## VMoNi4 (C2/m, no. 12), (110) surface plane, thickness t = 4.9 Å
DFT (PBE) results
work function: 4.4 eV

## Ga3PAsSb (P3m1, no. 156), (11-20) surface plane, thickness t = 6.0 Å
DFT (LDA) results
electron affinity: 5.1 eV